Computed values

We ran PBE on trigonal MgZn₂Te₃ [P3m1, no. 156] and found that its elastic constant C33 is 74.20 GPa and its elastic constant C44 is 14.83 GPa.
When HfZrS4 [P-3m1] (on the lattice of HfTiS4) is calculated with PBE+D3(BJ), the elastic constant C33 is 81.99 GPa, the elastic constant C44 is 20.25 GPa and the Poisson's ratio (Hill average) is 0.239.
We ran AM05 on InAlO3 [R3m] and found that its elastic constant C33 is 319.9 GPa, its elastic constant C44 is 102.7 GPa, its Poisson's ratio (Hill average) is 0.298, its longitudinal speed of sound in a polycrystal is 7.269 km/s, its transverse speed of sound in a polycrystal is 3.896 km/s and its elastic Debye temperature is 580.6 K.
We ran LDA on rhombohedral ZnCl₂ [R3̄m, no. 166] and found that its elastic constant C33 is 26.46 GPa, its elastic constant C44 is 5.85 GPa and its Poisson's ratio (Hill average) is 0.289.